DFT results

Q: What does DFT-LDA give for Sc2Pd3In2 [R-3m]?
A: The density of states within about 0.2 eV of the Fermi level is 0.431 states/eV per atom.

Q: What does DFT (PBEsol) give for TaNb2S2Se4 [P3m1]?
A: The density of states within about 0.2 eV of the Fermi level is 0.605 states/eV per atom.

Q: What does vdW-DF3-opt2 give for Ti3TaGe2 [#107]?
A: The density of states within about 0.2 eV of the Fermi level is 0.748 states/eV per atom.

Q: What does HSE12 give for CuAuCaSr [#38]?
A: The density of states within about 0.2 eV of the Fermi level is 0.425 states/eV per atom and the mean Fermi velocity is 6.092 10⁵ m/s.

Task: estimate the DFT (PBEsol) result for LiHgN [R3m].
Answer: density of states within about 0.2 eV of the Fermi level 0.254 states/eV per atom

Q: What does HSE12s give for Ga2NiBa [#166] (at the lattice parameters of BaIrGa2)?
A: The density of states within about 0.2 eV of the Fermi level is 0.683 states/eV per atom and the mean Fermi velocity is 4.751 10⁵ m/s.

Q: What does r2SCAN meta-GGA give for IrLaSb2 [#129]?
A: The density of states within about 0.2 eV of the Fermi level is 0.549 states/eV per atom.

Q: What does r2SCAN meta-GGA give for NiTe2 [Pnnm]?
A: The density of states within about 0.2 eV of the Fermi level is 0.587 states/eV per atom.